DFT results

[GGA-PBEsol] tetragonal MoZnAl₂ (I4/mmm, tetragonal): elastic stiffness constant C33 = 326.2 GPa, elastic stiffness constant C44 = 107.2 GPa, Drude plasma energy ħω_p averaged over directions = 2.161 eV, ab-plane unscreened plasma frequency = 2.130 eV, ρ0λ averaged over transport directions = 57.36 10⁻¹⁶ Ω m², bulk resistivity × MFP, basal plane = 58.98 10⁻¹⁶ Ω m²
[GGA-PBEsol] tetragonal ScCo₃Al₂ (P4/mmm, tetragonal): elastic stiffness constant C33 = 282.9 GPa, elastic stiffness constant C44 = 103.8 GPa, polycrystalline Poisson's ratio ν (Hill average) = 0.264, longitudinal sound velocity vl (polycrystalline) = 6.869 km s⁻¹, polycrystalline shear wave velocity = 3.891 km s⁻¹, elastic Debye temperature θD = 557.7 K
[GGA-PBEsol] tetragonal BaRhNiGa₂ (I4̄m2, tetragonal): elastic stiffness constant C33 = 60.68 GPa, elastic stiffness constant C44 = 42.05 GPa, Drude plasma energy ħω_p averaged over directions = 4.036 eV, ab-plane unscreened plasma frequency = 3.763 eV, unscreened plasma frequency along c = 4.532 eV, ρ0λ averaged over transport directions = 17.93 10⁻¹⁶ Ω m²
[rev-vdW-DF2] trigonal HgSiAsH (P3m1, trigonal): elastic stiffness constant C33 = 16.88 GPa, elastic stiffness constant C44 = 3.00 GPa, polycrystalline Poisson's ratio ν (Hill average) = 0.259
[rVV10] tetragonal Ti₂SiPTe₂ (P4̄m2, tetragonal): elastic stiffness constant C33 = 53.78 GPa, elastic stiffness constant C44 = 15.17 GPa, polycrystalline Poisson's ratio ν (Hill average) = 0.246
[GGA-PBEsol] hexagonal LaIrSb (P6₃/mmc, hexagonal): elastic stiffness constant C33 = 79.18 GPa, elastic stiffness constant C44 = 39.14 GPa, Drude plasma energy ħω_p averaged over directions = 4.023 eV, ab-plane unscreened plasma frequency = 3.752 eV, unscreened plasma frequency along c = 4.515 eV, ρ0λ averaged over transport directions = 12.57 10⁻¹⁶ Ω m²
[PBE0+SOC] rhombohedral RbBaF₃ (R3c, rhombohedral): elastic stiffness constant C33 = 32.40 GPa, elastic stiffness constant C44 = 14.39 GPa, polycrystalline Poisson's ratio ν (Hill average) = 0.327, longitudinal sound velocity vl (polycrystalline) = 3.464 km s⁻¹, polycrystalline shear wave velocity = 1.757 km s⁻¹, elastic Debye temperature θD = 203.6 K
[GGA-PBEsol] hexagonal RbZnAs (P6̄m2, hexagonal): elastic stiffness constant C33 = 47.23 GPa, elastic stiffness constant C44 = 13.47 GPa, polycrystalline Poisson's ratio ν (Hill average) = 0.225, longitudinal sound velocity vl (polycrystalline) = 3.774 km s⁻¹, polycrystalline shear wave velocity = 2.248 km s⁻¹, elastic Debye temperature θD = 244.5 K